Computed values

## 3C-CSi [F-43m], Fe in an interstitial position, neutral charge state, spin moment 2 μB, defect density 1×10²⁰ cm⁻³, within the RTA at 300 K
HSE06 (partly with r2SCAN force constants) + T-matrix and Boltzmann transport results
remark: the same calculation in r2SCAN missed its lab check; leaves out scattering by the defect's spin or reorientation; may not be converged in the phonon mesh; from a small supercell, whose images affect the defect strongly
phonon frequency (below which 50% of the heat is carried): 1.9 THz
phonon mean free path (below which 50% of the heat is carried): 2900 nm

## sapphire (Al2O3), Co-for-Al substitution, neutral defects, 1 × 10²⁰ cm⁻³, 300 K, RTA
PBEsol (partly with r2SCAN force constants) + T-matrix and Boltzmann transport results
remark: the same calculation in r2SCAN missed its lab check
phonon frequency (below which 50% of the heat is carried): 4.6 THz
phonon mean free path (below which 50% of the heat is carried): 49 nm

## diamond-cubic Ge, Si in an interstitial position, q = +2, defect density 1×10²⁰ cm⁻³, RTA at 300 K, without phonon-carrier scattering
PBEsol (partly with r2SCAN force constants) + T-matrix and Boltzmann transport results
remark: the same calculation in r2SCAN missed its lab check on dopants that give free carriers; from a small supercell, whose images affect the defect strongly; the host's gap nearly or wholly closes in this functional
phonon frequency (below which 50% of the heat is carried): 0.99 THz
phonon mean free path (below which 50% of the heat is carried): 940 nm

## zinc-blende GaAs [F-43m], Pd on Ga's site, charge -1, no free-carrier scattering, 1e20 defects/cm³, 300 K, relaxation-time approximation
r2SCAN + T-matrix and Boltzmann transport results
remark: this method missed its lab check on dopants that give free carriers; the defect's scattering is probably a little low; rough, as its electronic state depends on the k-points; rough, as an atom is too loosely held to be harmonic; sensitive to a small gap between the defect's levels
phonon frequency (below which 50% of the heat is carried): 2.1 THz
phonon mean free path (below which 50% of the heat is carried): 69 nm

## C [Fd-3m], Na on C's site, charge +1, 2 unpaired electrons, no free-carrier scattering, 1e20 defects/cm³, 300 K, relaxation-time approximation
HSE06 (partly with r2SCAN force constants) + T-matrix and Boltzmann transport results
remark: the same calculation in r2SCAN missed its lab check on dopants that give free carriers; leaves out scattering by the defect's spin or reorientation; rough, as its spin state depends on the k-points
phonon frequency (below which 50% of the heat is carried): 8.4 THz
phonon mean free path (below which 50% of the heat is carried): 330 nm

## zinc blende BP [F-43m], La-for-B substitution, neutral, La relaxed off-center, defect concentration 1 × 10²⁰ cm⁻³, 300 K, RTA
r2SCAN + T-matrix and Boltzmann transport results
remark: this method missed its lab check; rough, as an atom is too loosely held to be harmonic
phonon frequency (below which 50% of the heat is carried): 6.3 THz
phonon mean free path (below which 50% of the heat is carried): 60 nm

## wurtzite GaN [P63mc], Fe on Ga's site, charge +1, 4 unpaired electrons, no free-carrier scattering, 1e20 defects/cm³, 300 K, relaxation-time approximation
HSE06 (partly with r2SCAN force constants) + T-matrix and Boltzmann transport results
remark: the same calculation in r2SCAN missed its lab check on dopants that give free carriers; the defect's scattering is probably a little low; leaves out scattering by the defect's spin or reorientation; from a small supercell, whose images affect the defect strongly
phonon frequency (below which 50% of the heat is carried): 2.5 THz
phonon mean free path (below which 50% of the heat is carried): 590 nm

## diamond cubic Si [Fd-3m], vacant Si lattice site, q = +2, defect density 1×10²⁰ cm⁻³, RTA at 300 K, without phonon-carrier scattering
r2SCAN + T-matrix and Boltzmann transport results
remark: this method missed its lab check on dopants that give free carriers; the change in the bonds probably reaches beyond the atoms calculated; a lower structure may have been missed; this charge state may not be the stable one; rough, as an atom is too loosely held to be harmonic; sensitive to a small gap between the defect's levels
phonon frequency (below which 50% of the heat is carried): 1.5 THz
phonon mean free path (below which 50% of the heat is carried): 530 nm

## zinc blende Ge0.5Si0.5 [F-43m], Ni-for-Ge substitution, chemically ordered cell with 1 × 10²⁰ neutral defects per cm³, at 300 K within the relaxation time approximation
PBEsol (partly with r2SCAN force constants) + T-matrix and Boltzmann transport results
remark: the same calculation in r2SCAN missed its lab check; rough, as its electronic state depends on the k-points; the real, disordered material conducts heat much less well; the force constants are rough
phonon frequency (below which 50% of the heat is carried): 2.5 THz
phonon mean free path (below which 50% of the heat is carried): 76 nm

## zinc blende AsIn, Mg-for-In substitution, q = -1, defect density 1×10²⁰ cm⁻³, RTA at 300 K, without phonon-carrier scattering
HSE06 (partly with r2SCAN force constants) + T-matrix and Boltzmann transport results
remark: the same calculation in r2SCAN missed its lab check on dopants that give free carriers; the defect's scattering is probably a little low; the change in the bonds probably reaches beyond the atoms calculated
phonon frequency (below which 50% of the heat is carried): 1.0 THz
phonon mean free path (below which 50% of the heat is carried): 420 nm

## monoclinic O2Zr, vacant Zr lattice site, q = -4, defect density 1×10²⁰ cm⁻³, RTA at 300 K, without phonon-carrier scattering
HSE06 (partly with r2SCAN force constants) + T-matrix and Boltzmann transport results
remark: the same calculation in r2SCAN missed its lab check on dopants that give free carriers; the defect's scattering is probably a little low; the change in the bonds probably reaches beyond the atoms calculated; the host's anharmonic force constants fit less well than usual; a lower structure may have been missed; this charge state may not be the stable one
phonon frequency (below which 50% of the heat is carried): 2.8 THz
phonon mean free path (below which 50% of the heat is carried): 12 nm

## α-Ga2O3 [R-3c], N on O's site, charge -1, no free-carrier scattering, 1e20 defects/cm³, 300 K, relaxation-time approximation
r2SCAN + T-matrix and Boltzmann transport results
remark: this method missed its lab check on dopants that give free carriers; the defect's scattering is probably a little low
phonon frequency (below which 50% of the heat is carried): 2.6 THz
phonon mean free path (below which 50% of the heat is carried): 68 nm

## zinc blende AlAs [F-43m], P-for-Al substitution, q = +2, defect density 1×10²⁰ cm⁻³, RTA at 300 K, without phonon-carrier scattering
PBEsol (partly with r2SCAN force constants) + T-matrix and Boltzmann transport results
remark: the same calculation in r2SCAN missed its lab check on dopants that give free carriers; the defect's scattering is probably a little low
phonon frequency (below which 50% of the heat is carried): 1.6 THz
phonon mean free path (below which 50% of the heat is carried): 460 nm

## beta-N4Si3, As-for-N substitution, 1E20/cm³ uncharged As substituting for 6h N, relaxed off-site, 300 K, relaxation-time approx.
r2SCAN + T-matrix and Boltzmann transport results
remark: this method missed its lab check; may not be converged in the phonon mesh; this method makes the pure crystal's conductivity far too high
phonon frequency (below which 50% of the heat is carried): 2.8 THz
phonon mean free path (below which 50% of the heat is carried): 160 nm

## wurtzite BeO [P63mc], Ge-for-Be substitution, q = +2, defect density 1×10²⁰ cm⁻³, RTA at 300 K, without phonon-carrier scattering
r2SCAN + T-matrix and Boltzmann transport results
remark: this method missed its lab check on dopants that give free carriers; the defect's scattering is probably a little low
phonon frequency (below which 50% of the heat is carried): 10 THz
phonon mean free path (below which 50% of the heat is carried): 40 nm

## c-BN, O in an interstitial position, q = -2, defect density 1×10²⁰ cm⁻³, RTA at 300 K, without phonon-carrier scattering
PBEsol (partly with r2SCAN force constants) + T-matrix and Boltzmann transport results
remark: the same calculation in r2SCAN missed its lab check on dopants that give free carriers; the defect's scattering is probably a little low
phonon frequency (below which 50% of the heat is carried): 5.0 THz
phonon mean free path (below which 50% of the heat is carried): 870 nm

## zinc blende GaSb [F-43m], Si-for-Sb substitution, q = -1, defect density 1×10²⁰ cm⁻³, RTA at 300 K, without phonon-carrier scattering
PBEsol (partly with r2SCAN force constants) + T-matrix and Boltzmann transport results
remark: the same calculation in r2SCAN missed its lab check on dopants that give free carriers; the defect's scattering is probably a little low; the host's gap nearly or wholly closes in this functional
phonon frequency (below which 50% of the heat is carried): 1.1 THz
phonon mean free path (below which 50% of the heat is carried): 420 nm

## baddeleyite-type HfO2, vacant O lattice site, O site, CN = 4, q = +2, N_def = 1e20 cm^-3, T = 300 K, BTE-RTA, no phonon-carrier scattering
HSE06 (partly with r2SCAN force constants) + T-matrix and Boltzmann transport results
remark: the same calculation in r2SCAN missed its lab check on dopants that give free carriers; the defect's scattering is probably a little low; the host's anharmonic force constants fit less well than usual; a lower structure may have been missed; this charge state may not be the stable one
phonon frequency (below which 50% of the heat is carried): 2.1 THz
phonon mean free path (below which 50% of the heat is carried): 35 nm

## rhombohedral GaInO4Zn [R3m], vacant O lattice site, 1 × 10²⁰ cm⁻³ defects of charge +2 on oxygen sites surrounded by 1 Ga and 3 Zn, ordered structural model, at 300 K within the RTA, phonon scattering by carriers ignored
PBEsol (partly with r2SCAN force constants) + T-matrix and Boltzmann transport results
remark: the same calculation in r2SCAN missed its lab check on dopants that give free carriers; the defect's scattering is probably a little low; the real, disordered material conducts heat much less well; a lower structure may have been missed; this charge state may not be the stable one
phonon frequency (below which 50% of the heat is carried): 1.3 THz
phonon mean free path (below which 50% of the heat is carried): 250 nm

## zinc blende InP, Zr-for-In substitution, q = +1, defect density 1×10²⁰ cm⁻³, RTA at 300 K, without phonon-carrier scattering
PBEsol (partly with r2SCAN force constants) + T-matrix and Boltzmann transport results
remark: the same calculation in r2SCAN missed its lab check on dopants that give free carriers; the defect's scattering is probably a little low
phonon frequency (below which 50% of the heat is carried): 1.2 THz
phonon mean free path (below which 50% of the heat is carried): 280 nm

## bixbyite In2O3 [Ia-3], Be-for-In substitution, C2-symmetric In site, charge -1, Be relaxed off the site, no free-carrier scattering, 1e20 defects/cm³, 300 K, relaxation-time approximation
HSE06 (partly with r2SCAN force constants) + T-matrix and Boltzmann transport results
remark: the same calculation in r2SCAN missed its lab check on dopants that give free carriers; the defect's scattering is probably a little low
phonon frequency (below which 50% of the heat is carried): 1.3 THz
phonon mean free path (below which 50% of the heat is carried): 110 nm

## wurtzite OZn, La-for-Zn substitution, q = +1, defect density 1×10²⁰ cm⁻³, RTA at 300 K, without phonon-carrier scattering
PBEsol (partly with r2SCAN force constants) + T-matrix and Boltzmann transport results
remark: the same calculation in r2SCAN missed its lab check on dopants that give free carriers; the defect's scattering is probably a little low
phonon frequency (below which 50% of the heat is carried): 2.6 THz
phonon mean free path (below which 50% of the heat is carried): 40 nm

## zinc blende GaP [F-43m], Sn-for-Ga substitution, q = +1, defect density 1×10²⁰ cm⁻³, RTA at 300 K, without phonon-carrier scattering
HSE06 (partly with r2SCAN force constants) + T-matrix and Boltzmann transport results
remark: the same calculation in r2SCAN missed its lab check on dopants that give free carriers; the defect's scattering is probably a little low
phonon frequency (below which 50% of the heat is carried): 1.8 THz
phonon mean free path (below which 50% of the heat is carried): 660 nm

## zinc blende AlP, Sb-for-Al substitution, q = +2, defect density 1×10²⁰ cm⁻³, RTA at 300 K, without phonon-carrier scattering
r2SCAN + T-matrix and Boltzmann transport results
remark: this method missed its lab check on dopants that give free carriers; the defect's scattering is probably a little low
phonon frequency (below which 50% of the heat is carried): 3.5 THz
phonon mean free path (below which 50% of the heat is carried): 69 nm